Simulation summary

[DFT-r2SCAN] Cu₃AsSe₂S₂ in C2: ΔEf = -0.23 eV/atom
[r²SCAN, against HSE06's band edges] Ta₉VO₂₅ in I-4, Ta-site Zr: donor transition level below the conduction band minimum = 3.06 eV, deepest defect level measured from the nearest band edge = 0.99 eV, defect acceptor level above the valence band edge = 0.99 eV
[DFT-r2SCAN] Fe5Co4 in I4/mmm, dilute Pt solute: Pt solution energy E_sol = -0.28 eV, solution energy of Pt referenced to its chemical potential at saturation = 0.29 eV, V(cell with one Pt solute) − V(pristine cell) = 5.9 Å3
[the study of a defect (r²SCAN, against HSE06's band edges)] Ca₄Bi₆O₁₃ in Amm2, Cl interstitial defect: energy of formation of the defect with the Fermi energy at the gap centre, in the growth limit that favours it = 2.44 eV, interstitial formation energy at mid-gap (elemental reference) = 0.49 eV
[r²SCAN+rVV10] (0001) TlNdS₂ surface in R-3m (remark: 4f levels left out): ionization potential (IP) = 4.61 eV
[DFT-r2SCAN] Cu₅Al₆ in Immm: current spin polarization (I_maj − I_min)/(I_maj + I_min) = 0.00 %, minimum plasma energy ħω_p over all directions = 5.92 eV, largest principal value of the plasma frequency tensor = 6.11 eV, resistivity–mean free path product = 13.3 10⁻¹⁶ Ω m², resistivity times electron mean free path along the axis where the product is smallest = 12.3 10⁻¹⁶ Ω m², resistivity–mean free path product along the least favorable axis = 14.0 10⁻¹⁶ Ω m²
[r²SCAN+rVV10] Zr₃AsTe₃ in P3m1: surface energy γ of the lowest-energy face in its most stable termination = 0.87 J/m^2, WF of the most easily formed facet in its most stable termination = 4.87 eV
[r²SCAN+rVV10] seligmannite (PbCuAsS₃), (1 0 1)-oriented surface: γ_surf = 0.51 J/m^2
[DFT-r2SCAN] Mo₂Cr₃C₂ in C2/m, neutral vacant C site: change in total cell magnetization due to one vacancy = -2.14 μB
[r²SCAN+rVV10] TaSe3 in P21/m, (100) surface: WF = 5.60 eV
[r²SCAN+U] Zn₈Fe₄(NO₄)(PO₄)₇ in P1: ΔEf = -2.00 eV/atom
[r²SCAN+D4] (0 0 1) Nb₂Te surface in P2₁/m: γ_surf = 0.38 J/m^2